Computed values

- c-Si, interstitial Co (Co$_{\mathrm{i}}$), charge 0, spin 1/2, about D3d symmetry, nucleus: Si with 4 Si at 2.33 to 2.36 Å, 4.49 Å from the atom with the most spin, mean of 6 alike: HSE06 (remark: not HSE06's ground state) net spin on the atom (in its Voronoi cell) -0.002 electrons, net p spin on the atom (in its PAW sphere) 0.001 electrons, net d spin on the atom (in its PAW sphere) -0.001 electrons
- crystalline Si$_3$Ge (P-4m2) with 7.5×10²⁰ cm⁻³ of S impurities at 6.25% Ge-site occupancy, chemically ordered alloy, periodic neutral impurities, r2SCAN lattice of the undoped host, spin-orbit coupling neglected: HSE06 on r2SCAN geometries (remark: not checked against measurements; its carriers are neither clearly free nor bound) energy of the conduction valley at 0.33 of the way from Γ to Z relative to the band edge (undoped host) 0.179 eV
- wurtzite GaN with Mg on 16.7% of the cation sites and Si on 16.7% of the cation sites, (0001) film at 0% biaxial strain, one quasi-random Ga32Mg8Si8N48 cell, uniform polarization reversal through the layered hexagonal structure: PBEsol (remark: the same calculation in r2SCAN+rVV10 missed its lab check; real films switch at far lower fields) intrinsic coercive field from the path's steepest slope (forward) 40.4 MV/cm, intrinsic coercive field from the path's steepest slope (backward) 40.7 MV/cm
- AlCl3 adsorbed on the Al/Ru termination of RuAl(110): detailed balance with unit sticking on RPBE//rev-vdW-DF2 (remark: the same calculation in rev-vdW-DF2 missed its lab check on binding energies) log10 of the desorption rate constant in s⁻¹ (200 °C) 4.2, log10 of the desorption rate constant in s⁻¹ (300 °C) 6.3, log10 of the desorption rate constant in s⁻¹ (400 °C) 7.7